DFT results

Crystal; Functional; Hole conductivity effective mass (directional harmonic mean) [m0]
chalcopyrite BeGeAs2; MS2; 0.209